Q: What does DFT-r2SCAN give for monoclinic As2Se (C2/m, monoclinic)?
A: The hyperbolic window width ΔE is 0.00 eV, the chroma is 2, the CIE 1976 lightness (L*) is 81, the a* value is -1, the b* color value (+ yellow, − blue) is -2 and the solar absorptance α_s (flat surface) is 44 %.

Q: What does DFT-r2SCAN give for rhombohedral Mg2AlC (R-3m, rhombohedral)?
A: The magnetic moment per atom is 0.00 μ_B/atom.

Task: estimate the DFT-HSE06 result for Pt2GaSbS2 (P21).
Answer: calculated smallest direct gap 0.98 eV, D_calc 9.86 g/cm3 and decomposition energy (negative if stable) 36 meV atom⁻¹

Task: estimate the Boltzmann equation in PET-MAD, on a structure that the potential relaxed and DFT didn't result for Sr2GeO4 (P21/c) (temperature: 300).
Answer: MLIP-BTE ⟨κ_lat⟩ at room temperature 2.01 W m-1 K-1, largest eigenvalue of the κ_l tensor at room temperature (MLIP + BTE) 2.56 W m-1 K-1, lattice thermal conductivity along the least conductive direction at room temperature (BTE, machine-learned potential) 1.58 W m-1 K-1, ratio of largest to smallest principal lattice thermal conductivity at room temperature from the phonon Boltzmann equation with a machine-learnt potential 1.62, directionally averaged lattice thermal conductivity κ_L of the isotopically pure crystal at room temperature from the phonon BTE with an ML potential 2.02 W m-1 K-1 and MLIP-BTE average phonon linewidth normalized by frequency at room temperature 3.20 %